Simulation summary

Crystal & Symmetry & Method & Result \\
\hline
monoclinic Tl2GeCl2F4 & #12 & r2SCAN+rVV10 & minimum Ge–F interatomic distance 1.80 angstrom; minimum Ge–Cl interatomic distance 2.31 angstrom; minimum Tl–F interatomic distance 2.96 angstrom \\
Co2Ni4Pt3 & C2/m & r2SCAN & average QTAIM charge of Co 0.46 e; average QTAIM charge of Ni 0.23 e; average QTAIM charge of Pt -0.61 e \\
ScHf3Ge4 & Pm & r2SCAN & N(EF) 0.43 per eV per atom \\
orthorhombic Gd2WO6 & #19 & r2SCAN & average QTAIM charge of Gd 2.22 e; average QTAIM charge of W 3.13 e; average QTAIM charge of O -1.26 e \\
monoclinic CrRhPt & #12 & r2SCAN & N(EF) 0.64 per eV per atom \\
tetragonal NiIn6 & #123 & r2SCAN & 3d-projected local density of states at the Fermi level per eV per nickel atom 0.57; 5s-projected local density of states at the Fermi level per eV per indium atom 0.12; 5p-projected local density of states at the Fermi level per eV per indium atom 0.33 \\
orthorhombic MgCrF5 & #19 & r2SCAN+U & absolute value of eQV_zz/h at the chromium nucleus 6.16 MHz; maximum chromium nuclear quadrupole resonance (NQR) frequency 3.11 MHz \\
monoclinic C10H8Br2HgN2S2 & #15 & r2SCAN+rVV10 & electron effective mass m* 4.10 m_e \\
monoclinic SrLaCuGaO5 & #9 & HSE06 & largest magnitude of the magnetisation integrated over one Cu-centred atomic sphere 0.68 μ_B \\
monoclinic In4IBrCl2 & #10 & r2SCAN+SOC & magnitude of the valence-band spin splitting 0.00 meV; valence-band linear Rashba/Dresselhaus spin-splitting coefficient 0.00 eV Å; conduction-electron spin splitting 0.00 meV; spin-splitting coefficient αCB 0.00 eV Å \\
MgFeAs & P4/nmm & r2SCAN & largest on-site spin moment (sphere-integrated) 2.90 μ_B \\
tetragonal Ni2PdAl3 & #123 & r2SCAN & electric field gradient (EFG) Vzz at palladium nuclei 1.98 ×10²¹ V/m²; ηQ(Pd) 0.00; absolute value of eQV_zz/h at the palladium nucleus 31.6 MHz; maximum palladium nuclear quadrupole resonance (NQR) frequency 9.49 MHz \\
rhombohedral CaCu9Ag2 & #166 & r2SCAN & ρλ product along the least favorable axis 13.9 ×10⁻¹⁶ Ω m² \\
Zn2Al3CrO8 & R-3m & HSE06 & calculated Eg (direct) 5.40 eV \\
monoclinic Sr2NpZrS6 & #14 & r2SCAN+rVV10 & n(Np 6d) per atom summed over filled states 2.4; n(Np 5f) per atom summed over filled states 3.9; neptunium 5f band centre (filled states only, valence band top at zero) -0.70 eV; n(Zr 4d) per atom summed over filled states 2.6; n(S 3p) per atom summed over filled states 4.8; sulfur 3p band centre (filled states only, valence band top at zero) -2.07 eV \\
orthorhombic CaCo5As3 & #63 & r2SCAN & formation energy from the elements -0.31 eV per atom \\